Calculated properties

Within HSE06, the (1 0 0) facet of Zr$_{2}$Ag$_{3}$ intermetallic [P4/nmm, no. 129] (5.2 Å film) (remark: doubtful: it includes the strain energy of another functional's geometry) is found to have a surface energy per unit area of 1.59 J/m^2. The (1 0 0) facet of ThNiSi (thorium nickel silicide) [I4$_{1}$md, no. 109] (8.1 Å film) was studied in MS-PBEl (remark: doubtful: it includes the strain energy of another functional's geometry), where its surface energy per unit area equals 1.70 J/m^2. Within r2SCAN, the (0 0 1) facet of TiZnBi intermetallic [I4/mmm, no. 139] (13.7 Å film) is found to have a surface energy per unit area of 0.29 J/m^2. an ilmenite ZnSnO$_{3}$(0001) slab (9.4 Å film) was studied in MACE-MPA-0 (machine-learned potential), where its surface energy per unit area equals 0.48 J/m^2. The (1 0 0) facet of MgPd$_{8}$ intermetallic [I4/mmm, no. 139] (8.2 Å film) was studied in LDA (remark: doubtful: it includes the strain energy of another functional's geometry), where its surface energy per unit area equals 2.21 J/m^2. Within HSE06, the (0 0 1) facet of LaPdGe$_{2}$ (lanthanum palladium germanide) [Cmcm, no. 63] (8.8 Å film) (remark: doubtful: it includes the strain energy of another functional's geometry) is found to have a surface energy per unit area of 0.97 J/m^2. The (0 1 0) facet of CeCoC$_{2}$ (cerium cobalt carbide) [Cc, no. 9] (10.4 Å film) was studied in PBEsol, where its surface energy per unit area equals 1.55 J/m^2. Within MS-PBEl, a TiSiC$_{2}$(1 0 0) slab [P$\bar{4}$m2, no. 115] (11.1 Å film) (remark: doubtful: it includes the strain energy of another functional's geometry) is found to have a surface energy per unit area of 1.96 J/m^2. The (11$\bar{2}$0) facet of Ag$_{2}$CuAl$_{2}$ intermetallic [R3m, no. 160] (8.6 Å film) was studied in SevenNet-l3i5 (machine-learned potential), where its surface energy per unit area equals 0.91 J/m^2. The (1 1 0) facet of LaYAg$_{2}$ intermetallic [Fm$\bar{3}$m, no. 225] (10.4 Å film) was studied in r2SCAN, where its surface energy per unit area equals 0.91 J/m^2. a Tl$_{2}$CdGeSe$_{4}$(0 0 1) slab [I$\bar{4}$2m, no. 121] (10.0 Å film) was studied in r2SCAN, where its surface energy per unit area equals 0.76 J/m^2. Within LDA, the (1 0 1) facet of Ag$_{2}$HgBr$_{4}$ (silver mercury bromide) [I$\bar{4}$2m, no. 121] (5.4 Å film) (remark: doubtful: it includes the strain energy of another functional's geometry) is found to have a surface energy per unit area of 0.18 J/m^2. Within PBEsol, the (0001) surface of Sc4RhNi2 [R-3m] (14.4 Å film) is found to have a surface energy per unit area of 1.08 J/m^2. Within SevenNet-0 (machine-learned potential), the (1 0 0) facet of Ti$_{2}$Se (titanium selenide) [C2/m, no. 12] (13.7 Å film) is found to have a surface energy per unit area of 0.76 J/m^2. Within HISS, the (1 0 0) facet of NbNiSi$_{2}$ (niobium nickel silicide) [P4/nmm, no. 129] (7.1 Å film) (remark: doubtful: it includes the strain energy of another functional's geometry) is found to have a surface energy per unit area of 2.66 J/m^2. a B19 WIr(0 0 1) slab [Pmma, no. 51] (4.8 Å film) was studied in LDA (remark: doubtful: it includes the strain energy of another functional's geometry), where its surface energy per unit area equals 2.90 J/m^2. Within HSE06, the (10$\bar{1}$0) facet of Y$_{3}$NiCu$_{2}$Al$_{3}$ intermetallic [P$\bar{6}$2m, no. 189] (12.0 Å film) (remark: doubtful: it includes the strain energy of another functional's geometry) is found to have a surface energy per unit area of 1.43 J/m^2. Within PET-MAD-S 1.6 (machine-learned potential), the (11-20) surface of Mg2BiN [R-3m] (8.2 Å film) is found to have a surface energy per unit area of 1.09 J/m^2. Within MS0, the (0 1 0) facet of BaIr$_{2}$Sn$_{2}$ intermetallic [Fddd, no. 70] (11.5 Å film) (remark: doubtful: it includes the strain energy of another functional's geometry) is found to have a surface energy per unit area of 1.11 J/m^2. Within MACE-MPA-0 (machine-learned potential), the (1 1 1) facet of Hf$_{6}$Zr$_{2}$N (hafnium zirconium nitride) [Fm$\bar{3}$m, no. 225] (5.1 Å film) is found to have a surface energy per unit area of 1.43 J/m^2. The (1 0 0) facet of LaCo$_{2}$Ga$_{5}$ intermetallic [Immm, no. 71] (9.9 Å film) was studied in HSE06 (remark: doubtful: it includes the strain energy of another functional's geometry), where its surface energy per unit area equals 1.41 J/m^2. Within PBEsol, the (11$\bar{2}$0) facet of BaRh$_{2}$In intermetallic [R$\bar{3}$m, no. 166] (6.9 Å film) is found to have a surface energy per unit area of 1.07 J/m^2. The (1 0 1) facet of InTe (indium telluride) [I4/mcm, no. 140] (8.1 Å film) was studied in PBEsol, where its surface energy per unit area equals 0.43 J/m^2. The (1 0 0) facet of CsAgCdTe$_{2}$ (cesium silver cadmium telluride) [I$\bar{4}$m2, no. 119] (9.1 Å film) was studied in r2SCAN, where its surface energy per unit area equals 0.29 J/m^2. The (11$\bar{2}$0) facet of Sc$_{4}$Pt$_{2}$AuAg intermetallic [R$\bar{3}$m, no. 166] (9.3 Å film) was studied in HSE06 (remark: doubtful: it includes the strain energy of another functional's geometry), where its surface energy per unit area equals 1.24 J/m^2. The (010) surface of Fe5Sn [C2/m] (8.2 Å film) was studied in PET-OMat-S (machine-learned potential), where its surface energy per unit area equals 1.82 J/m^2. Within PET-OMat-S (machine-learned potential), the (1 0 0) facet of YbRu$_{2}$Si$_{2}$ (ytterbium ruthenium silicide) [I4/mmm, no. 139] (6.2 Å film) is found to have a surface energy per unit area of 2.21 J/m^2. The (11-20) surface of TiAuAl [P-6m2] (10.9 Å film) was studied in PBEsol, where its surface energy per unit area equals 1.84 J/m^2. Within HSE06, the (0 0 1) facet of Y$_{2}$Pt intermetallic [Pnma, no. 62] (13.1 Å film) (remark: doubtful: it includes the strain energy of another functional's geometry) is found to have a surface energy per unit area of 1.01 J/m^2. The (1 1 0) facet of Ti$_{4}$VPd$_{3}$ intermetallic [P4/mmm, no. 123] (8.1 Å film) was studied in PBEsol, where its surface energy per unit area equals 2.10 J/m^2. Within r2SCAN, the (1 1 0) facet of Mg$_{3}$HfPd$_{4}$ intermetallic [P4/mmm, no. 123] (9.2 Å film) is found to have a surface energy per unit area of 1.29 J/m^2. Within r2SCAN, the (110) surface of Au4Al [I4/m] (10.2 Å film) is found to have a surface energy per unit area of 0.67 J/m^2.